First-principles data

| formula | space group | case | method | remark | result |
|---|---|---|---|---|---|
| ordered InP0.2As0.8 | #160 | shear strain of +1.12% between the [11-20] and [1-100] directions | PBE+D4 | - | energy relative to the unstrained cell 0.286 meV/atom; shear stress 0.317 GPa |
| ZrN | #194 | - | PET-OMat-S (machine-learned potential) | without LO-TO splitting | highest zone-center phonon frequency 427 cm⁻¹ |